Calculated properties

When an O atom (bonded to 2 In and 2 Ga; 3.17 Å from the defect) at an O vacancy (charge 0; the missing O was bonded to 2 In and 1 Zn; nearest metals In at 1.6 Å, In at 1.9 Å, Zn at 3.4 Å, Zn at 3.4 Å and Zn at 3.5 Å) in InGaZnO4 in a low-density amorphous state at 5.53 g/cm³ is calculated with HSE06 on r2SCAN geometries (remark: such values missed their lab check; a learned potential made the glass; the sign means little, as η is near 1), the oxygen-17 quadrupolar coupling C_Q is -2.46 MHz.